DFT results

| Crystal | Case | Theory | Remark | Result |
|---|---|---|---|---|
| a-In-Ga-O (cation ratio In:Ga = 1:2) | Ga atom (bonded to 4 O; 2.95 Å from the defect) at an O vacancy holding two H (charge +2; as one H on metal and a hydroxyl; the missing O was bonded to 3 Ga; nearest metals Ga at 2.0 Å, Ga at 2.1 Å, Ga at 2.3 Å, Ga at 2.8 Å and Ga at 3.1 Å) | HSE06 on r2SCAN geometries | such values missed their lab check; a learned potential made the glass; the sign means little, as η is near 1 | quadrupole coupling C_Q of ⁷¹Ga -19.1 MHz |
| AlMe2(OiPr) adsorbed on a free monolayer of WS2 | coverage 0.72 per nm², intact | RPBE-D3//r2SCAN+rVV10 | not checked against measurements; counts from the monomer, though the vapour can be largely dimers | adsorption energy (negative if bound) -0.74 eV |
| Cl-terminated Si(100)-(2×1) (one Cl per dimer atom) | surface Si atom (bonded to Cl and 2 Si, and to O of the adsorbate; 1.9 Å below the adsorbate-free surface's top heavy atom) beside reacted HCHO (inserted into a surface Si-Si bond), coverage 0.85 per nm² | HSE06 ΔSCF on r2SCAN+rVV10 geometries | other products may be lower | core-level Si 2p3/2 binding energy (from the vacuum level of the adsorbate-free surface, calibrated to one measured line) 106.58 eV; core-level Si 2p3/2 binding-energy shift (relative to the substrate's own line) 1.51 eV |
| bond cleavage in CH3CH2OH* yielding CH3CH2O* and H* on the (111) facet of Ir after preadsorption of 1.9 C5H4Et per nm² | 1.61 nm² cell | RPBE//rev-vdW-DF2 | it binds differently on the clean surface; the clean surface's cell may differ in width | energy of the transition state less that on the clean surface, both relative to the gas 0.25 eV |